DFT results

Antimony at the germanium position (Sb_Ge) (site 2 of 2) in BaCaRh2Ge2 (P4mm) (1/8 substitution) was studied in MACE-MPA-0 (machine-learned potential), where its substitution energy equals 0.09 eV.